DFT results

At the RPBE//r2SCAN+rVV10 level, the etch step (*O)SiF3 + HF(g) + H2O(g) → *OH + H2O(g) + SiF4(g) (HF breaking the last Si-O back bond, with H2O as the proton's relay; once the site has reacted with 2 HF) on (101) face of α-cristobalite SiO₂ carrying 4.9 NH₂ per nm² (1.63 nm² cell) (remark: not checked against measurements; a proton is already shared or passed in the adsorbed state; the surface is metastable, as it has a lower form) shows a total binding energy of the two coadsorbed reactants relative to the free molecules and surface (negative if bound) of -0.66 eV.